Calculated properties

compound & symmetry & system & theory & remark & result \\
\hline
HfSi & Pnma & interstitial Si, in an open site, not as a dumbbell, lowest such form found & PBEsol + dilute-defect thermodynamics & not checked against measurements & effective (Arrhenius) formation energy at 300 °C (stoichiometric crystal) 4.53 eV; effective (Arrhenius) formation energy at 300 °C (0.2 at.% excess Hf) 6.88 eV; effective (Arrhenius) formation energy at 300 °C (0.2 at.% excess Si) 3.03 eV \\
CoSi & P2_13, No. 198 & Si monovacancy & RPBE + dilute-defect thermodynamics & the same calculation in r2SCAN missed its lab check on diffusion in compounds & effective (Arrhenius) formation energy at 300 °C (stoichiometric crystal) 1.54 eV; effective (Arrhenius) formation energy at 300 °C (0.2 at.% excess Co) 0.97 eV; effective (Arrhenius) formation energy at 300 °C (0.2 at.% excess Si) 2.68 eV \\
Al3Ta & I4/mmm & interstitial Al, Al-Al dumbbell on Al's site, oriented about ⟨001⟩, D022 structure & RPBE + dilute-defect thermodynamics & not checked against measurements & effective (Arrhenius) formation energy at 300 °C (stoichiometric crystal) 3.93 eV; effective (Arrhenius) formation energy at 300 °C (0.2 at.% excess Al) 3.54 eV; effective (Arrhenius) formation energy at 300 °C (0.2 at.% excess Ta) 4.22 eV \\
Pd2Si & P-62m, No. 189 & Si monovacancy, site of multiplicity 1 and symmetry -62m & r2SCAN + dilute-defect thermodynamics & this method missed its lab check on diffusion in compounds; the crystal distorts easily, so it may depend on the cell & effective (Arrhenius) formation energy at 300 °C (stoichiometric crystal) 1.94 eV; effective (Arrhenius) formation energy at 300 °C (0.2 at.% excess Pd) 0.90 eV; effective (Arrhenius) formation energy at 300 °C (0.2 at.% excess Si) 2.56 eV \\
Al2Y & Fd-3m, No. 227 & Y monovacancy & r2SCAN + dilute-defect thermodynamics & this method missed its lab check on diffusion in compounds & effective (Arrhenius) formation energy at 300 °C (stoichiometric crystal) 1.68 eV; effective (Arrhenius) formation energy at 300 °C (0.2 at.% excess Al) 0.49 eV; effective (Arrhenius) formation energy at 300 °C (0.2 at.% excess Y) 3.08 eV \\
Al2Sc & Fd-3m & Sc on Al's site paired with interstitial Al, lowest such form found & r2SCAN + dilute-defect thermodynamics & not checked against measurements & effective (Arrhenius) formation energy at 300 °C (stoichiometric crystal) 4.73 eV; effective (Arrhenius) formation energy at 300 °C (0.2 at.% excess Al) 5.79 eV; effective (Arrhenius) formation energy at 300 °C (0.2 at.% excess Sc) 3.67 eV \\
Ru2Al3 & I4/mmm & Ru vacancy & PBEsol + dilute-defect thermodynamics & the same calculation in r2SCAN missed its lab check on diffusion in compounds; uses lower magnetic states in which it wasn't relaxed & effective (Arrhenius) formation energy at 300 °C (stoichiometric crystal) 2.03 eV; effective (Arrhenius) formation energy at 300 °C (0.2 at.% excess Al) 0.93 eV; effective (Arrhenius) formation energy at 300 °C (0.2 at.% excess Ru) 3.14 eV \\
Al3Zr & I4/mmm, No. 139 & Zr interstitial, in an open site, not as a dumbbell, lowest such form found, D023 structure & RPBE + dilute-defect thermodynamics & not checked against measurements & effective (Arrhenius) formation energy at 300 °C (stoichiometric crystal) 3.58 eV; effective (Arrhenius) formation energy at 300 °C (0.2 at.% excess Al) 4.96 eV; effective (Arrhenius) formation energy at 300 °C (0.2 at.% excess Zr) 2.50 eV \\
Al3Nb & I4/mmm, No. 139 & Al monovacancy, site of multiplicity 4 and symmetry -4m2, D022 structure & PBEsol + dilute-defect thermodynamics & the same calculation in r2SCAN missed its lab check on diffusion in compounds & effective (Arrhenius) formation energy at 300 °C (stoichiometric crystal) 2.37 eV; effective (Arrhenius) formation energy at 300 °C (0.2 at.% excess Al) 2.95 eV; effective (Arrhenius) formation energy at 300 °C (0.2 at.% excess Nb) 1.93 eV \\
AlZr & Cmcm, No. 63 & Zr monovacancy & RPBE + dilute-defect thermodynamics & the same calculation in r2SCAN missed its lab check on diffusion in compounds & effective (Arrhenius) formation energy at 300 °C (stoichiometric crystal) 2.76 eV; effective (Arrhenius) formation energy at 300 °C (0.2 at.% excess Al) 2.16 eV; effective (Arrhenius) formation energy at 300 °C (0.2 at.% excess Zr) 3.37 eV \\
Al4Ca & I4/mmm, No. 139 & antisite Ca on the Al sublattice, site of multiplicity 4 and symmetry -4m2 & r2SCAN + dilute-defect thermodynamics & not checked against measurements & effective (Arrhenius) formation energy at 300 °C (stoichiometric crystal) 2.81 eV; effective (Arrhenius) formation energy at 300 °C (0.2 at.% excess Al) 3.77 eV; effective (Arrhenius) formation energy at 300 °C (0.2 at.% excess Ca) -0.03 eV \\
Si2Ti & Cmcm, No. 63 & antisite Si on the Ti sublattice & RPBE + dilute-defect thermodynamics & not checked against measurements & effective (Arrhenius) formation energy at 300 °C (stoichiometric crystal) 2.32 eV; effective (Arrhenius) formation energy at 300 °C (0.2 at.% excess Si) 1.10 eV; effective (Arrhenius) formation energy at 300 °C (0.2 at.% excess Ti) 4.60 eV \\
Al2Ti & Cmmm, No. 65 & Ti monovacancy, with the a axis shorter than b & RPBE + dilute-defect thermodynamics & the same calculation in r2SCAN missed its lab check on diffusion in compounds & effective (Arrhenius) formation energy at 300 °C (stoichiometric crystal) 1.26 eV; effective (Arrhenius) formation energy at 300 °C (0.2 at.% excess Al) 0.54 eV; effective (Arrhenius) formation energy at 300 °C (0.2 at.% excess Ti) 1.97 eV \\
AlIr & Pm-3m, No. 221 & antisite Al on the Ir sublattice & PBEsol + dilute-defect thermodynamics & not checked against measurements; pairs of vacancies form at almost no cost in this crystal & effective (Arrhenius) formation energy at 300 °C (stoichiometric crystal) 3.01 eV; effective (Arrhenius) formation energy at 300 °C (0.2 at.% excess Al) 2.79 eV; effective (Arrhenius) formation energy at 300 °C (0.2 at.% excess Ir) 3.23 eV \\
Cu3Al & Pmmn & Cu vacancy, site of multiplicity 2 and symmetry mm2, with the a axis shorter than b & RPBE + dilute-defect thermodynamics & the same calculation in r2SCAN missed its lab check on diffusion in compounds & effective (Arrhenius) formation energy at 300 °C (stoichiometric crystal) 0.88 eV; effective (Arrhenius) formation energy at 300 °C (0.2 at.% excess Al) 0.81 eV; effective (Arrhenius) formation energy at 300 °C (0.2 at.% excess Cu) 0.94 eV \\